First-principles data

HSE06 run on antiferroelectric lead(II) zirconate, Ru-on-Zr substitution finished: minimum Ru–O interatomic distance in charge state +3 = 1.74 Å, Δr(Ru) from the lattice site, q = +3 = 0.12 Å, minimum Ru–O interatomic distance in charge state +2 = 1.79 Å, Δr(Ru) from the lattice site, q = +2 = 0.10 Å, minimum Ru–O interatomic distance in charge state +1 = 1.91 Å, Δr(Ru) from the lattice site, q = +1 = 0.07 Å
DD-RSH-CAM run on ceria (ceric oxide) (Fm-3m), Ru-on-Ce substitution finished: minimum Ru–O interatomic distance in charge state -3 = 1.93 Å, Δr(Ru) from the lattice site, q = -3 = 1.00 Å
DD-RSH-CAM run on rhombohedral barium metatitanate, Ru-on-Ba substitution finished: minimum Ru–O interatomic distance in charge state +4 = 1.58 Å, Δr(Ru) from the lattice site, q = +4 = 1.11 Å, minimum Ru–O interatomic distance in charge state +2 = 1.88 Å, Δr(Ru) from the lattice site, q = +2 = 1.01 Å, minimum Ru–O interatomic distance in charge state +1 = 1.88 Å, Δr(Ru) from the lattice site, q = +1 = 0.99 Å